[HSE06 on r2SCAN+rVV10 geometries] wurtzite AlN with In on 8.33% of the cation sites, (0001) film at +3% biaxial strain, one quasi-random Al44In4N48 cell (remark: this method missed its lab check): computed band gap (counting any defect levels) = 4.3 eV